ordered Cd$_{0.5}$Zn$_{0.5}$Se (space group #156) was studied in PBE+D3 (remark: without LO-TO splitting), where its highest Γ-point phonon frequency equals 222 1/cm.
A 2D form of MoSe$_{2}$ (molybdenum selenide) (fixed MoS$_{2}$ cell) was studied in DFT (PBEsol) (remark: without LO-TO splitting), where its highest Γ-point phonon frequency equals 364 1/cm.
Ge$_{2}$Al$_{2}$Te$_{5}$ (space group #164) (ε$_{biax}$ = +2.4% in the (0001) plane) was studied in DFT-LDA, where its theoretical E$_{gap}$ equals 0.00 eV.
Ti2N2O (space group Cmc21) was studied in DFT (r2SCAN), where its electron band mass equals 0.91 m_e.
Within HSE06@PBE, Al5BP6 (space group Cm) (on the lattice of Ga5BP6) is found to have a theoretical direct band gap of 2.218 eV.
As measured, HfSrO3 (Pm-3m) has a band gap of 6.1 eV (cubic perovskite). cubic perovskite HfSrO$_{3}$ was studied in DFT (PBEsol), where its theoretical E$_{gap}$ equals 3.74 eV.
Cu2SnS3 (space group Cm) (Cm order) was studied in DFT (PBE), where its density of states N(E) averaged over approximately E$_{F}$ ± 0.4 eV equals 0.408 states/eV per atom and its ΔE relative to the Cc configuration equals 57.08 meV atom⁻¹.
Within DFT (PBEsol), W (space group #229) is found to have a density of states N(E) averaged over approximately E$_{F}$ ± 0.2 eV of 0.455 states/eV per atom and a Fermi velocity averaged over the Fermi surface of 8.165 10⁵ m/s.
MoSTe (space group #160) was studied in TASK, where its directional harmonic mean hole mass ⟨1/m$_{h}$*⟩⁻¹ equals 0.764 m_e.
Mg$_{3}$SbAs (space group #67) (1.5 GPa) was studied in DFT (PBEsol), where its density of states N(E) averaged over approximately E$_{F}$ ± 0.2 eV equals 0.097 states/eV per atom.
WTaSi$_{2}$ (tungsten tantalum silicide) (space group #187) was studied in DFT-LDA, where its formation energy from the elements equals -0.22 eV per atom.
Ta$_{2}$CSi (space group #25) was studied in DFT (PBE), where its density of states N(E) averaged over approximately E$_{F}$ ± 0.2 eV equals 0.574 states/eV per atom and its Fermi velocity averaged over the Fermi surface equals 3.127 10⁵ m/s.